MoRu3 [P-6m2] was studied in GGA-PBE, where its N(E) within ~0.2 eV of EF equals 0.998 states/eV per atom and its mean Fermi velocity ⟨vF⟩ equals 4.509 10⁵ m/s.